formula, space group, case, theory, calculated electronic band gap [eV]
TiNiRu5, P4/mmm, -, BEEF-vdW, 0.00
Mn3Cu, Pm-3m, on the lattice of Mn3Pt, HISS, 0.00
Mn2As, P4/nmm, on the lattice of Mn2Sb, GGA-PBEsol, 0.00
KTlS, P3m1, -, GGA-PBEsol, 1.54
VNi2Sn, Fm-3m, on the lattice of NbNi2Sn, r2SCAN meta-GGA, 0.00
BaInGa2Ge, Imm2, -, r2SCAN+D3(BJ), 0.00
Al2SSe2, Imm2, -, PBEsol+D3, 1.92
ZrNbGaC, P63mc, -, HSEsol+SOC, 0.00